DFT results

1. Sc2Co5B4 (Fmmm): r2SCAN electric field gradient (EFG) Vzz at scandium nuclei 2.56 ×10²¹ V/m², scandium electric field gradient (EFG) asymmetry parameter 0.82, magnitude of the Sc quadrupole coupling constant 13.6 MHz, highest ν_NQR(Sc) 2.71 MHz, electric field gradient (EFG) Vzz at boron nuclei 0.92 ×10²¹ V/m², boron electric field gradient (EFG) asymmetry parameter 0.74
2. ScIr4CuGa2 (P4/mmm): r2SCAN electric field gradient (EFG) Vzz at scandium nuclei -0.31 ×10²¹ V/m², scandium electric field gradient (EFG) asymmetry parameter 0.00, magnitude of the Sc quadrupole coupling constant 1.64 MHz, highest ν_NQR(Sc) 0.352 MHz, electric field gradient (EFG) Vzz at copper nuclei 0.81 ×10²¹ V/m², copper electric field gradient (EFG) asymmetry parameter 0.00
3. Sc8As3PTe4 (R-3m): r2SCAN electric field gradient (EFG) Vzz at arsenic nuclei -0.33 ×10²¹ V/m², arsenic electric field gradient (EFG) asymmetry parameter 0.38, magnitude of the As quadrupole coupling constant 2.51 MHz, highest ν_NQR(As) 1.28 MHz, electric field gradient (EFG) Vzz at phosphorus nuclei 0.14 ×10²¹ V/m², phosphorus electric field gradient (EFG) asymmetry parameter 0.00
4. Cs2Tl3AgF12 (R-3m): r2SCAN electric field gradient (EFG) Vzz at silver nuclei 9.87 ×10²¹ V/m², silver electric field gradient (EFG) asymmetry parameter 0.00